Task: estimate the TASK result for interstitial-type H defect near the interface of an orthorhombic HfO2(100) layer on non-crystalline SiO2 (distance to interface 2 = 1.0 Å, in a-SiO2, CN(O) = 1 at q = +1, CN(Hf) = 1 and CN(Si) = 1 at q = -1) (remark: one site in one model; the same calculation in HSE06 missed its lab check).
Answer: CTL (+1/-1) relative to the o-HfO2 VBM 4.08 eV